- Cu$_{2}$RuO$_{5}$ (I4mm, no. 107): r2SCAN+U+rVV10 magnetic moment per atom 0.00 μ_B/atom
- ZnHfF$_{6}$ (R-3, no. 148): r2SCAN magnetic moment per atom 0.00 μ_B/atom
- Sc$_{7}$V$_{8}$MoO$_{32}$ (C2, no. 5): r2SCAN (remark: the magnetic order is undecided) magnetic moment per atom 0.06 μ_B/atom
- NiSeO$_{3}$ (Pnma, no. 62): r2SCAN+U magnetic moment per atom 0.00 μ_B/atom
- ilmenite-type MgSnO$_{3}$ (R-3, no. 148): r2SCANh magnetic moment per atom 0.00 μ_B/atom
- Be$_{8}$Cd$_{8}$Ge$_{16}$SbP$_{31}$ (P1, no. 1): r2SCANh magnetic moment per atom 0.00 μ_B/atom
- KSrNb2O6 (Fm-3m): r2SCAN magnetic moment per atom 0.00 μ_B/atom
- Ag2ZnIn2S5 (I-42d): r2SCAN magnetic moment per atom 0.00 μ_B/atom
- LiCoSn$_{4}$ (I4/mcm, no. 140): PBEsol magnetic moment per atom 0.00 μ_B/atom
- YMgZn17 (R3m): r2SCAN+rVV10 magnetic moment per atom 0.00 μ_B/atom
- Tl$_{2}$Cu$_{2}$ZrTe$_{4}$ (C2/m, no. 12): r2SCAN+rVV10 magnetic moment per atom 0.00 μ_B/atom
- Ba$_{4}$MnRe$_{2}$O$_{12}$ (R-3m, no. 166): r2SCAN magnetic moment per atom 0.00 μ_B/atom
- Li$_{2}$CdGeS$_{4}$ (Pmn2$_{1}$, no. 31): HSE06+D3 magnetic moment per atom 0.00 μ_B/atom
- LiAu$_{6}$Zn$_{2}$ (P4$_{2}$/mnm, no. 136): r2SCAN magnetic moment per atom 0.00 μ_B/atom
- YZn3P3 (P63/mmc): r2SCAN magnetic moment per atom 0.00 μ_B/atom
- Cu9Al27As18TeSe17 (Pmm2): r2SCANh magnetic moment per atom 0.00 μ_B/atom